Simulation summary

formula & space group & case & method & result \\
\hline
HfV$_2$Nb$_2$N$_5$ & R3m, No. 160 & - & LAK & DOS within ~0.2 eV of E$_F$ 0.587 states/eV per atom \\
Ge5Si2C & P3m1 & +3% uniaxial strain along [11-20] & LDA & DOS within ~0.2 eV of E$_F$ 0.069 states/eV per atom; strain-induced change in total energy 7.212 meV atom⁻¹; uniaxial stress (tension positive) 4.181 GPa \\
B1 HfC & - & +0.5% [001] uniaxial strain & AM05 & DOS within ~0.2 eV of E$_F$ 0.144 states/eV per atom; strain-induced change in total energy 0.486 meV atom⁻¹; uniaxial stress (tension positive) 2.521 GPa \\
Cu2NiSnS4 & I-4 & -2.25% biaxial strain in the (001) plane & PBE & DOS within ~0.2 eV of E$_F$ 0.636 states/eV per atom; spin polarisation near the Fermi level -18.18 %; largest atomic spin magnetic moment 0.444 μB \\